Calculations on ordered Cd0.5Zn0.5SiSb2 [I-4] with PBEsol yield an elastic Debye temperature of 249.2 K.
Calculations on Ta4Nb3 [P6/mmm] with PET-OMAD-S (machine-learned potential) yield an energy of formation of 0.13 eV/atom.
With BLYP, we obtain for YZrZnCd [I4/mmm] a density of states within about 0.4 eV of the Fermi level of 0.948 states/eV per atom.
Calculations on HfNb2Mo [Immm] with vdW-DF3-opt1 yield a density of states within about 0.2 eV of the Fermi level of 1.113 states/eV per atom and a mean Fermi velocity of 4.267 10⁵ m/s.